DFT results

Au2BrClI4 (Pm, monoclinic) / r2SCAN meta-GGA / CBM effective mass 1.59 m_e
Mg4O7Zn3 (R-3m, rhombohedral), at 8 GPa / r2SCAN meta-GGA / CBM effective mass 0.38 m_e
Br2Cl2K2Zn (I4/mmm, tetragonal), in the unit cell of K2CdCl2Br2 / DFT (PBEsol) / CBM effective mass 0.47 m_e
Na2UF8 (I4/mmm) / MGGAC (remark: doubtful) / CBM effective mass 5.66 m_e
Br2CsH (I4/mcm, tetragonal), [110], [001] shear strain component = +2.25% / DFT-LDA / CBM effective mass 0.35 m_e
O8Se2SrTl2 (R-3m, rhombohedral) / DFT (PBEsol) / CBM effective mass 0.59 m_e
GaSbO4 (gallium antimonate) (Pnc2, orthorhombic) / MS2 (remark: doubtful) / CBM effective mass 0.21 m_e
Li3VO4 (lithium orthovanadate) (P2/c, monoclinic), uniaxial [010] strain of -3%, laterally clamped / DFT (PBEsol) / CBM effective mass 3.32 m_e
R-niobium(V) oxide, uniaxial [001] strain of +2.4%, laterally clamped / r2SCAN meta-GGA / CBM effective mass 0.77 m_e [experiment: Nb2O5 (α): electron mass 4 m_e (oxygen-deficient, n-type, Seebeck effect)]
MgPb2SSe2 (Cmc2_1, orthorhombic) / AM05 / CBM effective mass 0.18 m_e
MoO6Y2 (Ccce, orthorhombic) / DFT (PBEsol) (remark: doubtful) / CBM effective mass 2.45 m_e
Ca2ZrO4 (I4/mmm) / DFT (PBEsol) (remark: doubtful) / CBM effective mass 0.52 m_e
alpha-lithium nitride / DFT-LDA / CBM effective mass 0.36 m_e
Al2CS (P-4m2) / rVV10 / CBM effective mass 0.28 m_e
rhombohedral Lu6MoO12 (R-3, rhombohedral) / DFT (PBEsol) (remark: doubtful) / CBM effective mass 2.46 m_e
Cl3IO8Rb4 (Imm2, orthorhombic), ε_[010] = -2%, uniaxial / r2SCAN meta-GGA / CBM effective mass 0.94 m_e
C8O4Se2 (Pca2_1, orthorhombic), in the unit cell of C8O4S2 / TASK / CBM effective mass 3.10 m_e
Li2NaTa3O9 (P-3m1) / DFT (PBEsol) / CBM effective mass 0.41 m_e
BeCu2I4 (I-42m, tetragonal) / GFN1-xTB (tight binding) / CBM effective mass 0.17 m_e
SbOBr (antimony oxybromide) (P4/nmm, tetragonal) / vdW-DF2 / CBM effective mass 0.34 m_e
HfO6Sc2Sr (P4/mmm, tetragonal) / r2SCAN meta-GGA / CBM effective mass 0.69 m_e
AgAsCuO3 (Pc, monoclinic) / DFT (PBEsol) / CBM effective mass 2.58 m_e
LaBiO3 (C2/m) / HSE06 hybrid DFT (remark: doubtful: two programs disagree under PBEsol) / CBM effective mass 1.24 m_e
CTe2 (carbon ditelluride) (P4_2/mnm, tetragonal) / rVV10 (remark: doubtful) / CBM effective mass 0.53 m_e
Cd3HgTe4 (Pmm2) / r2SCAN meta-GGA / CBM effective mass 0.06 m_e
CsLiGeF6 (P312) / HSE06 hybrid DFT / CBM effective mass 0.60 m_e
BrF2Rb (R-3m, rhombohedral) / MGGAC / CBM effective mass 1.13 m_e
thortveitite-type scandium pyrogermanate / r2SCAN meta-GGA (remark: doubtful) / CBM effective mass 0.59 m_e
Ti2Pt2InSb (I-42d), +1.2% biaxial strain in the (001) plane / DFT (PBEsol) (remark: doubtful) / CBM effective mass 0.73 m_e
Br4Rb2S (I4/mmm, tetragonal), [100], [001] shear strain component = +1.5% / rSCAN / CBM effective mass 0.75 m_e
InN2Sc (P-3m1, trigonal) / rev-vdW-DF2 / CBM effective mass 0.16 m_e
ScY2GaN4 (Cmmm) / r2SCAN meta-GGA / CBM effective mass 0.30 m_e